Computed values

- bare (111) surface of cubic bixbyite In2O3, surface In atom (bonded to 5 O, and to O of the adsorbate; 0.9 Å below the adsorbate-free surface's top heavy atom) beside intact adsorbed iPrOH, adsorbed at a surface density of 0.56 × 10¹⁴ per cm²: r²SCAN+rVV10 shortest bond length In-O 2.15 Å, longest bond length In-O 2.18 Å, bond length In-O (to the adsorbate) 2.39 Å